With r²SCAN+rVV10, we obtain for one HCl molecule in low-density SiO<sub>2</sub> glass (solute at rest in its lowest-energy site in one amorphous cell, centred 3.29 Å from the nearest atom of the solute-free host, minimum solute–host separation r(H–O) = 2.01 Å) (remark: the glass is a bond-switching model) a sum of the net Bader charges of the molecule's atoms of -0.01 e, a bond length r of the molecule of 1.291 Å, a largest shift in position of a host atom of 0.04 Å and an energy cost of deforming the glass of 0.02 eV. With HSE06 on r²SCAN geometries, we obtain for an O atom (bonded to 1 Ga and 3 Zn; 2.96 Å from the defect) at an O vacancy holding one H (charge +1; as H on metal; the missing O was bonded to 2 In, 1 Ga and 1 Zn; nearest metals Ga at 1.7 Å, In at 2.4 Å, Zn at 2.6 Å, In at 2.8 Å and Zn at 3.2 Å) in amorphous InGaZnO4 (remark: such values missed their lab check; a learned potential made the glass) an oxygen-17 quadrupolar coupling C_Q of -4.19 MHz. Calculations on tetrakis(dimethylamido)titanium adsorbed on a full inhibitor layer of butanethiol (bound by BuSH → C4H9S* + ½ H2; 5.7 per nm²), less one molecule per cell, on clean Ru(0001) surface (in-plane cell area 1.57 nm²) with r²SCAN+rVV10 yield a min. d(H···H) between adsorbate and inhibitor of 2.19 Å, a vertical distance of the precursor's Ti above the undisturbed layer's highest heavy atom of 2.7 Å and a net QTAIM (Bader) charge of the adsorbed species of 0.01 e.